With PBEsol, we obtain for Ni lattice sites left vacant at random in nickel disilicide (space group Fm-3m, no. 225) (Ni-site fraction 36%, overall site fraction 12.1/100) a root-mean-square displacement of the atoms from their lattice sites of 0.13 Å and a largest principal strain against the perfect crystal at equal volume (in any cell, uncertain by up to 2 points) of 0.4 %.

With PBEsol, we obtain for Hf lattice sites left vacant at random in Al₃Hf (space group I4/mmm, no. 139) (tetragonal D022, Hf-site defect fraction 25%, equivalent to 6.2 in every 100 lattice sites) a root-mean-square displacement of the atoms from their lattice sites of 0.11 Å and a largest principal strain against the perfect crystal at equal volume (in any cell, uncertain by up to 2 points) of 0.7 %.